DFT results

CuGe₂P₃ [Cmc2₁, no. 36] / HSE06+D3 / formation energy per atom: -0.10 eV/atom
As₂SO₆ [C2, no. 5] / r²SCAN+D4 / formation energy per atom: -1.30 eV/atom [experimental value: As2SO6 (phase not stated): formation enthalpy = -1194.3 kJ/mol, or -1.3754 eV/atom (298.15 K)]